First-principles data

1. monoclinic hafnium(IV) oxide in P21/c, Cu_i-Sr_Hf pair, charge 0, spin 1/2, about C1 symmetry, nucleus: Hf with 7 O at 2.04 to 2.24 Å and 1 Cu at 2.55 Å, 2.55 Å from the atom with the most spin: DD-PBE0 on HSE06 geometries (remark: hardly checked against measurements for such a metal; the isotropic part lacks core polarization) ¹⁷⁷Hf isotropic hyperfine parameter a_iso -5.70 MHz, axial part (A∥ − A_iso)/2 of the ¹⁷⁷Hf hyperfine tensor -0.29 MHz
2. NbC in Fm-3m, Sc on Nb's site: optB86b-vdW on r2SCAN geometries (remark: not checked against measurements) dissolution energy of Sc with elemental bulk Sc and Nb as reference states -0.83 eV
3. c-diindium trioxide, point defect F_i, net spin 1 μB at charge 0 and 0 μB at charge -1: HISS (remark: the host also self-traps holes; such values missed their lab check) E_abs for hole photoemission to the valence band from q = 0 (vertical) 3.31 eV
4. α-AlF3(01-12) with one added AlF3 unit, ligand transfer F* + AlCl3 → Cl* + AlFCl2, which hands Cl to the added Al atom (originally bonded to 5 F), 1.92 nm² cell: rev-vdW-DF2//r2SCAN+rVV10 (remark: not checked against measurements) adsorption energy before reaction (negative if bound) -2.10 eV, energy of reaction between the separated reactants and the separated products 0.07 eV, ΔE from separated reactants to adsorbed products, prior to desorption -1.23 eV, energy to desorb the gaseous product 1.30 eV
5. rutile germanium(IV) oxide in P42/mnm, point defect Au_Ge, in its lowest form at each charge: r²SCAN (remark: not checked against measurements) (0/+1) charge transition level above the VBM 1.19 eV, ∂(ε(+1/0) − E_VBM)/∂P 26 meV/GPa, shift per unit pressure of the (+1/0) trap depth measured from the conduction band edge, E_C − E_T 26 meV/GPa
6. the aqueous cleavage of the Si-H bond of Si(SiH3)F2-H (a cluster model of silicon) by NH2O⁻, 3 further explicit waters, etchant at 1 mol/L, associative path: B3LYP-D4/C-PCM (remark: this method missed its lab check) Gibbs energy change at 25 °C on going from the structure at the foot of the ωB97M-V barrier to the one at its top 71.7 kJ/mol
7. Ru(CO)4 adsorbed on H-precovered (13.0 nm⁻²) Al-terminated RuAl(100), 1.07 nm² cell: rev-vdW-DF2 (remark: the layer rearranges into a higher form than its reference, and a lower one may exist; it may split as it lands) d(Ru_ads–Al_surf), shortest 2.56 angstrom, shortest bond between an Ru atom of the adsorbate and an Ru atom of the surface 3.12 angstrom, d(C_ads–Ru_surf), shortest 2.07 angstrom, d(C_ads–Al_surf), shortest 2.10 angstrom, d(O_ads–Al_surf), shortest 1.90 angstrom, longest intra-adsorbate Ru-C bond length 2.34 angstrom
8. rock salt-type GaN:Be,Zr (4.17% Be, 4.17% Zr, relative to all cations), stress-free, one quasi-random Ga44Be2Zr2N48 cell: r2SCAN+rVV10 mean net Bader charge of Ga 1.75 e, mean net Bader charge of Zr 2.42 e, mean net Bader charge of Be 1.73 e, mean net Bader charge of N -1.78 e
9. amorphous Ga-Zn oxide (Ga:Zn = 1:2), O atom (bonded to 1 Ga and 2 Zn; 3.74 Å from the defect) at an O vacancy (charge +2; the missing O was bonded to 1 Ga and 3 Zn; nearest metals Zn at 2.3 Å, Zn at 2.4 Å, Zn at 2.7 Å, Ga at 3.0 Å and Ga at 3.5 Å): HSE06 on r2SCAN geometries (remark: such values missed their lab check; a learned potential made the glass) C_Q(¹⁷O) -5.63 MHz
10. amorphous SiO2 with 4.1 OH per nm², band of the symmetric C-H stretch of CH3 bonded to O (the higher in wavenumber of 2 such; one mode per cell) at the reacting site after the step O-H* + O-Hf(OMe)3* → (O)2Hf(OMe)2* + MeOH (earlier: Hf(OMe)4 monomer binds at O-H and loses OMe as MeOH), 1.5 nm² cell: r2SCAN+rVV10 (remark: such values missed their lab check in r2SCAN+rVV10; one small patch, and a learned potential made the glass; the product may have lower forms) ν̃_harm 2995 1/cm, anharmonic frequency (Morse estimate) 2863 1/cm, harmonic frequency of the deuterated isotopologue (D replacing H) 2143 1/cm
11. 3C-carborundum in F-43m, point defect Cu_C, neutral, 3 unpaired electrons: HSE06 (remark: its small supercell probably lowers the symmetry; from a small supercell, whose images affect the defect strongly) on-site spring constant k_min of copper in the most compliant direction 17.4 eV/Å², intermediate principal value of the onsite force-constant tensor Φ_ii of the copper atom 17.5 eV/Å², on-site IFC of Cu (stiffest axis) 17.5 eV/Å²
12. otherwise clean Si(001)-(2×1) surface, band of the Si-Cl stretch of Cl bonded to Si (one mode per cell) at the reacting site before the step Cl* + H* → HCl(g) (at neighbouring atoms of two dimers in one row (Si-Cl and Sn-H)), 2.4 nm² cell: rev-vdW-DF2 ν̃_harm 508 1/cm
13. non-crystalline Si2N2O with functional groups at areal densities of 1.7 nm⁻² (NH2), 3.4 nm⁻² (OH) and 3.4 nm⁻² (NH), etch step (*O)SiF3 + HF(g) + HF(g) → *OH + HF(g) + SiF4(g) (HF breaking the last Si-O back bond, with a second HF as the proton's relay; once the site has reacted with 2 HF; the site also has a dative bond to *NH2), at the Si that starts bonded to F at 1.64, F at 1.64, F at 1.67, N at 1.75 and O at 1.77 Å, whose 1.77 Å bond breaks, 1.18 nm² cell: r2SCAN+rVV10 (remark: its edge-sharing tetrahedra may be unusually reactive; one patch of a glass that a learned potential made; one site of one small amorphous model; the reference surface relaxed to a lower form; the surface is metastable, as it has a lower form) final-state length of the newly formed O–H bond 0.99 angstrom
14. amorphous Al2O3 on amorphous InGa3Zn2O8, O atom (bonded to 3 Al at 1.77 to 1.80 Å; 2.5 Å from the defect's centre; 3.7 Å into the amorphous Al2O3 from the interface) at interstitial O (charge -2; 2.8 Å into the amorphous Al2O3 from the interface) in a stack: r2SCAN ΔSCF on HSE06 geometries (remark: atoms' shifts narrowly missed their lab check; one small model of the interface; includes a wider rearrangement of the stack) O 1s XPS peak shift toward higher binding energy from the average position inside the amorphous Al2O3 before the defect is introduced -1.49 eV
15. β-gallium sesquioxide, Si_Ga-Fe_Ga pair, charge +1, spin 5/2, on the Ga site with 4 O at a mean 1.84 Å and the Ga site with 6 O at a mean 2.00 Å, about Cs symmetry, nucleus: O with 2 Ga at 1.84 Å and 1 Fe at 1.96 Å, 1.96 Å from the atom with the most spin: r2SCAN on HSE06 geometries (remark: in a test radical the isotropic part was over 25% off the all-electron value) Fermi contact hyperfine coupling a_iso of ¹⁷O -18.7 MHz, ¹⁷O dipolar hyperfine coupling T (A∥ = a_iso + 2T) -1.91 MHz
16. amorphous InGaZnO4 with a low mass density of 4.75 g cm⁻³, O atom (neighbours Zn at 1.90 Å (which has 3 O), In at 2.10 Å (5 O), In at 2.10 Å (6 O)), defect-free, quenched sample 6, 1 eV broadening, energy scale calibrated to ZnO's measured peak: r2SCAN with a full core hole (remark: not checked against measurements; a learned potential made the glass) maximum cross-section σ_max of the 1st of 4 O K-edge absorption peaks 1.42 Mb, oxygen K-edge photoabsorption cross section at peak 2 of 4 0.50 Mb, absolute height of the 3rd of 4 oxygen K-edge absorption peaks 0.57 Mb, O K-edge XAS peak cross-section (peak 4 of 4) 0.50 Mb
17. amorphous In-Ga-Zn-O (In:Ga:Zn = 1:4:1), Ga atom (bonded to 4 O; 3.30 Å from the defect) at interstitial H (charge +1; as a hydroxyl; nearest metals Zn at 2.4 Å, Ga at 2.5 Å, Ga at 2.5 Å, In at 2.7 Å and In at 2.8 Å): r²SCAN (remark: such values missed their lab check; a learned potential made the glass) nuclear quadrupole coupling constant C_Q of ⁷¹Ga -12.6 MHz, quadrupole asymmetry parameter η 0.24
18. perovskite SrHfO3 with 2 Er for Hf and 1 O vacancy in 8 formula units, lowest arrangement found, stress-free, space group Pm, pseudocubic axes a ≤ b ≤ c: GGA-PBEsol (remark: the same calculation in PBEsol on the r2SCAN+rVV10 structure missed its lab check) optical relative permittivity parallel to a 4.35, bb component of the electronic dielectric tensor 4.31, electronic (ion-clamped) permittivity along c 4.31
19. isolated Al2O3(010) slab of 7 cation layers built from the θ phase (C2/m), indexed on a 11.8 × 2.9 × 5.6 Å cell, bare: r2SCAN+rVV10 (remark: not checked against measurements; the k-mesh can miss a band edge) mean electron affinity χ of the two faces, referenced to the bulk conduction band minimum 3.04 eV
20. SiI3CH3(ads) → CH3(ads) + SiI3(ads) on hexagonal MoSi2(10-11) (Si termination): r2SCAN+rVV10//rev-vdW-DF2 (remark: not checked against measurements; the surface itself rearranges; an adsorbate has partly split) Δ_rE for separately adsorbed species -1.06 eV
21. the reaction SiH2Cl2* → SiHCl2* + H* on Si-terminated IrSi(011) (axes b < a < c) precovered with 5.1 F per nm², 1.57 nm² cell: RPBE//rev-vdW-DF2 (remark: not checked against measurements; it may split as it lands) Δ_rE for separately adsorbed species -0.73 eV
22. clean Ge(001)-(2×1) surface, band of the Ge-H stretch of GeH bonded to B and two Ge (one mode per cell) at the reacting site after the step BH3(g) → BH2* + H* (at the two atoms of one dimer (bare Ge and bare Ge)), 2.6 nm² cell: GGA-PBEsol (remark: other bonds also changed, which the equation doesn't show; the product may have lower forms) ν̃_harm 1924 1/cm
23. antiparallel MgBr2/GaSe heterobilayer with AbbA BaC stacking (MgBr2 on top), sites lettered from the bottom, anions in capitals, strained to a common lattice: rev-vdW-DF2 with spin-orbit coupling (remark: not checked against measurements) VBM energy at 0.21 of the way from Γ to K, with the vacuum level above the slab set to zero -5.825 eV, layer-resolved VBM weight (layer 1, numbered bottom to top) 96 %, layer-resolved VBM weight (layer 2, numbered bottom to top) 4 %, Γ-valley conduction band edge E_c relative to the vacuum level on the upper side -4.081 eV, proportion of the conduction-band-edge state localised in layer 1 from the bottom 97 %, proportion of the conduction-band-edge state localised in layer 2 from the bottom 3 %
24. gaseous MoO2Cl(OMe), name: chloro(methoxo)dioxomolybdenum: G0W0@ωB97X-D3(BJ)//ωB97X-D3(BJ) (remark: not checked against measurements) ionisation energy of occupied level 1, counted from the highest, degenerate levels grouped 11.7 eV, ionisation energy of occupied level 2, counted from the highest, degenerate levels grouped 12.1 eV, ionisation energy of occupied level 3, counted from the highest, degenerate levels grouped 13.0 eV, ionisation energy of occupied level 4, counted from the highest, degenerate levels grouped 13.8 eV, ionisation energy of occupied level 5, counted from the highest, degenerate levels grouped 14.1 eV, ionisation energy of occupied level 6, counted from the highest, degenerate levels grouped 14.4 eV
25. cubic OsAl in Pm-3m, scandium diffusion by exchange with a vacancy, starting from Sc on Os's site and a vacancy of Os, whose lowest pair has Sc moved to Al's site: optB86b-vdW on r2SCAN geometries (remark: not checked against measurements; an upper bound; activation energies built on it missed their lab check) migration barrier in all three dimensions 2.78 eV, highest saddle-point energy for solute jumps, relative to the most stable solute–vacancy pair 1.64 eV
26. monoclinic ZrO2(-111) hydroxylated to 4.5 bridging OH/nm², reaction O-Zr(OtBu)3* + H2O → O-Zr(OH)(OtBu)2* + tBuOH (co-reactant's ligand exchange; following O-H* + Zr(OtBu)4 → O-Zr(OtBu)3* + tBuOH; the grafted Zr is bonded to two O of the surface), 1.33 nm² cell: r2SCAN+rVV10 (remark: not checked against measurements) reactant adsorption energy (negative if bound) -1.26 eV, net energy change from isolated reactants to isolated products -0.14 eV, reaction energy ΔE_r before product desorption, referenced to the separated reactants -0.73 eV, energy of desorption of the volatile reaction product 0.59 eV
27. wurtzite gallium mononitride in P63mc, Be_i-Mn_Ga pair, charge +2, Cs symmetry, local vibrational mode: the 3rd highest of 7, mostly of atoms other than the defect's Be, in a phonon gap: r²SCAN normalized kinetic energy distribution (KED) weight in the mode for a neighboring N atom 1.64 Å away from the defect's Be 0.31, fractional contribution to the mode's kinetic energy from the larger contributor of 2 nitrogen atoms 1.68 Å from the defect's beryllium 0.22, fractional contribution to the mode's kinetic energy from the smaller contributor of 2 nitrogen atoms 1.68 Å from the defect's beryllium 0.17, mode kinetic energy fraction on the defect Be 0.05
28. Cp ligand loss, Al(CH3CH(CH2)CH3)2(C5H5)(ads) → Al(CH3CH(CH2)CH3)2(ads) + C5H5(ads), on the Al-terminated NiAl(100) surface: RPBE//rev-vdW-DF2 (remark: a bond is so stretched that an adsorbate may be little more than its pieces; an adsorbate's ring lies on the surface, and has nearly left its metal; the barrier may be far too high, as the path may not begin at the reactant's lowest pose; the path may not begin at the reactant's pose) forward activation barrier from the adsorbed reactant 1.06 eV
29. HfZrO4 (hafnium zirconate) in Pc, point defect Pt_Hf, polar orthorhombic phase, Hf and Zr in alternate (001) planes, charge -1, spin 1/2, about C1 symmetry, nucleus: O with 1 Pt at 2.07 Å, 1 Hf at 2.17 Å and 2 Zr at 2.18 to 2.27 Å, 2.07 Å from the atom with the most spin: HSE06 smallest-magnitude principal value of the ¹⁷O hyperfine tensor -8.42 MHz, intermediate-magnitude principal value of the ¹⁷O hyperfine tensor -8.60 MHz, oxygen-17 hyperfine interaction tensor eigenvalue farthest from zero -17.9 MHz, core contribution to the ¹⁷O Fermi contact term 1.85 MHz
30. O vacancy near the interface of HfO2/SiO2 on Si(001) (model 2), 0.6 Å into the amorphous SiO2 from interface 3, the second interface of SiO2 with HfO2, at a site bonded to 1 Hf + 1 Si, Fermi level at the VBM of Si, against O2 molecules: HSE06 (remark: one site in one model; a nearby site is lower; a lower state of another sort isn't counted; not checked against measurements) defect formation energy in charge state +2 5.79 eV
31. fcc Cu Σ3(112)[1-10] symmetrical tilt grain boundary with Nb solute, one solute atom per 0.63 nm²: RPBE (remark: only its sign in r2SCAN was checked against measurements) Rice-Wang change in work of separation per solute atom, solute left in its as-cleaved position (negative if embrittling) 0.48 eV
32. cubic Ta (elemental tantalum) in Im-3m, point defect Ar_i, most stable site, Ar next to 6 Ta: r²SCAN (remark: rough, from a coarse k-mesh) relaxation volume 20.8 Å³